| Formula | Space group | Method | Average volume per atom [Å³ per atom] |
|---|---|---|---|
| Ta4CN | P312, trigonal | PET-OMat-S (machine-learned potential) | 13.7 |